| Compound | Space group | Case | Theory | E_vac − E_VBM [eV] |
|---|---|---|---|---|
| Zn2SnGeP4(101) | I-4, no. 82 | top layer a half layer of P, then Zn, from the bulk band edges | HSE06 | 5.11 |
| BaC2 (barium dicarbide) | C2/c, no. 15 | (111) facet, top layer C, then Ba, from the bulk band edges | HSE06 | 5.49 |
| Ga2S3 (digallium trisulfide) | Imm2, no. 44 | (100) facet, top layer Ga2S3, then Ga2S3, from the bulk band edges | HSE06 | 6.55 |
| CaPdTeO6 | P-31c | (10-12) surface, ending in 2 O over 2 O and PdTe, from the bulk band edges | r2SCAN | 7.36 |
| Ca2ScWO6 | P21/c | (10-1) surface, ending in O over O and O, from the bulk band edges | r2SCAN+U | 3.71 |
| BaBPO5 (barium borophosphate) | P3221, no. 154 | (10-10) facet, top layer a half layer of O, then a half layer of O and BaP, from the bulk band edges | r2SCAN | 7.17 |
| Ba3Sc(CO3)F7(010) | Cmcm, no. 63 | top layer Sc, then 4 F and 2 Ba, from the bulk band edges | r2SCAN | 6.01 |
| Sr2Ni(PO4)2(100) | P21/c, no. 14 | top layer SrO, then O, from the bulk band edges | HSE06 | 6.48 |
| Cd2GeP4 | Pnma | (001) surface, ending in 2 P over 2 Cd, from the bulk band edges | HSE06 | 5.12 |
| Zn4B6O12S(110) | I-43m, no. 217 | top layer a half layer of B, then 2 O, from the bulk band edges | HSE06 | 9.33 |
| strontium palladium tungsten oxide (SrPdWO6) | P312, no. 149 | (0001) facet, top layer a half layer of Sr, then 3 O, from the bulk band edges | r2SCAN | 4.30 |
| lanthanum nickel antimonide (LaNiSb) | F-43m, no. 216 | (111) facet, top layer a half layer of La, then Sb, from the bulk band edges | r2SCAN | 2.12 |
| MoSb2O6 | P-1 | (001) surface, ending in 4 O over 4 Sb, from the bulk band edges | r2SCAN | 7.19 |
| SrGa2Si2O8 | P21/c | (102) surface, ending in GaO2 over Ga, from the bulk band edges | HSE06 | 8.50 |
| SnGe7Te8(01-15) | R3m, no. 160 | top layer 4 Te, then 3 Ge, from the bulk band edges | r2SCAN+rVV10 | 4.41 |
| WMo3Se4S4(0001) | P3m1, no. 156 | top layer S, then W, S and Se, from the bulk band edges | r2SCAN+rVV10 | 5.28 |
| half-Heusler yttrium platinum antimonide(311) | - | top layer Y, then Sb, from the bulk band edges | r2SCAN | 2.74 |
| HfTiO4 (hafnium titanate) | P2/c, no. 13 | (010) facet, top layer 2 O, then Hf, from the bulk band edges | r2SCAN | 8.28 |
| strontium bismuth gallium oxide (Sr2BiGaO6) | I4/m, no. 87 | (001) facet, top layer Sr2O2, then BiGaO4, from the bulk band edges | HSE06 | 4.96 |
| parakeldyshite (Na2ZrSi2O7) | - | (110) facet, top layer O, then Na, from the bulk band edges | r2SCAN | 6.41 |
| AgTiO(AsO4) | C2/c, no. 15 | (11-1) facet, top layer Ag, then O, from the bulk band edges | HSE06 | 7.74 |
| barium lanthanum aluminum telluride (Ba2LaAlTe5) | Cmc21, no. 36 | (100) facet, top layer Ba2LaAlTe5, then Ba2LaAlTe5, from the bulk band edges | HSE06 | 4.93 |
| strontium indium selenide (SrIn2Se4) | Fddd, no. 70 | (010) facet, top layer a half layer of Sr, then Se, In2Se2, Se and Sr, from the bulk band edges | r2SCAN+rVV10 | 4.67 |
| silver ruthenium fluoride (AgRuF6) | R-3, no. 148 | (01-12) facet, top layer F, then 2 F, from the bulk band edges | HSE06 | 8.67 |